r²SCAN+rVV10 predicts that Cd$_{3}$K$_{2}$Te$_{4}$ in P$\bar{3}$m1 has a bulk modulus B$_{0}$ of 25 GPa.